{"formula": "Hf4ZrS8Te2", "case": "nanosheet", "xc": "HSEsol+SOC", "ionisation energy [eV]": 5.52}
{"formula": "Ag2SiTe3 (0 1 0) surface", "sg": "No. 36", "case": "film thickness 11.4 Å", "xc": "DFT (PBEsol)", "ionisation energy [eV]": 4.96}
{"formula": "Y2ScN3", "sg": "P-3m1", "case": "(11-20) surface, 5.0 Å film", "xc": "HSEsol", "ionisation energy [eV]": 3.22}
{"formula": "Cd2ZnSe3", "sg": "P3m1", "case": "(11-20) surface, 8.4 Å film", "xc": "HSE06 hybrid DFT", "ionisation energy [eV]": 6.30}
{"formula": "SbAt3", "sg": "R-3", "case": "sheet, 1 layer", "xc": "rVV10", "ionisation energy [eV]": 5.85}
{"formula": "MgCdZnTe3", "case": "film, in (010) orientation,, film thickness ~9 Å, plane indexed on the ordered lattice, Se replacing the outermost Te atoms", "xc": "DFT (PBEsol)", "ionisation energy [eV]": 5.61}
{"formula": "Cd2Zn3S5 (0 1 0) surface", "sg": "No. 8", "case": "film thickness 5.8 Å", "xc": "HSE06 hybrid DFT", "ionisation energy [eV]": 6.58}
{"formula": "SrMg2Sn2 (1 0 0) surface", "sg": "No. 129", "case": "film thickness 7.1 Å", "xc": "r2SCAN meta-GGA", "ionisation energy [eV]": 3.11}
{"formula": "BiInSb2Te6", "case": "sheet", "xc": "HSE12", "remark": "doubtful", "ionisation energy [eV]": 5.45}
{"formula": "K2Ag2GeSe4", "sg": "Fddd", "case": "(010) surface, 10.2 Å film", "xc": "DFT (PBEsol)", "ionisation energy [eV]": 5.08}
{"formula": "Ag2BrI", "sg": "No. 186", "case": "nanosheet, N = 3 layers", "xc": "rev-vdW-DF2", "remark": "doubtful", "ionisation energy [eV]": 6.24}
{"formula": "Hf4VS8Se2", "sg": "Cm", "case": "sheet, 2 layers", "xc": "HSE06+D3(BJ)", "remark": "doubtful: the reference from which the result counts may be unsound", "ionisation energy [eV]": 6.49}